Calculated properties

r2SCAN meta-GGA run on InGaZnO4 (amorphous, low density, 5.53 g/cm³), O atom (bonded to 1 In, 1 Ga and 1 Zn; 3.42 Å from the defect) at an O vacancy (charge +2; the missing O was bonded to 2 In and 1 Ga; nearest metals In at 2.2 Å, Ga at 2.3 Å, In at 2.4 Å, In at 3.3 Å and Ga at 3.6 Å) (remark: such values missed their lab check; a learned potential made the glass) finished: ¹⁷O NMR quadrupolar coupling parameter C_Q = 5.53 MHz, electric field gradient asymmetry parameter = 0.64